DFT results

Task: estimate the MS0 result for Ta₂Ti₃Ru₇ in P3m1 (remark: doubtful: it includes the strain energy of another functional's geometry).
Answer: energy relative to the composition-weighted average of Ti₅Ru₇ and Ta₅Ru₇ in their P-3m1 forms -4.082 meV atom⁻¹